Computed values

At the DD-PBE0 on HSE06 geometries level, Cu$_{\mathrm{Ge}}$ in rutile germania (charge 0, spin 3/2, about Cs symmetry, nucleus: Cu with 6 O at 1.90 to 1.98 Å, part of the defect and with the most spin) (remark: not checked against measurements) shows a C$_{Q}$(⁶³Cu) of 12.1 MHz.

According to PBEsol on HSE06 geometries, the Cu$_{\mathrm{Zn}}$-Ga$_{\mathrm{Zn}}$ associate in zincite (zinc oxide) (charge +1, spin 1/2, about C1 symmetry, nucleus: Cu with 4 O at 1.91 to 2.20 Å, part of the defect and with the most spin) (remark: not checked against measurements) has a C$_{Q}$(⁶³Cu) of 80.1 MHz.

At the hybrid DFT (HSE06) level, the La$_{\mathrm{Al}}$-Cu$_{\mathrm{i}}$ associate in alpha-aluminum oxide (charge 0, spin 1/2, about C1 symmetry, nucleus: Cu with 3 O at 1.95 to 2.00 Å and 1 Al at 2.17 Å, part of the defect and with the most spin) (remark: not checked against measurements; this charge is never the stable one) shows a C$_{Q}$(⁶³Cu) of 14.7 MHz and an EFG asymmetry (V$_{xx}$ − V$_{yy}$)/V$_{zz}$ of 0.38.

According to hybrid DFT (HSE06), the S$_{\mathrm{O}}$-Cu$_{\mathrm{i}}$ associate in alpha-quartz silica in P3$_{2}$21 (charge 0, spin 1/2, about C1 symmetry, nucleus: Cu with 2 O at 2.15 to 2.22 Å, 1 S at 2.22 Å and 1 Si at 2.26 Å, part of the defect and with the most spin) (remark: not checked against measurements; this charge is never the stable one) has a C$_{Q}$(⁶³Cu) of -23.1 MHz and an EFG asymmetry (V$_{xx}$ − V$_{yy}$)/V$_{zz}$ of 0.42.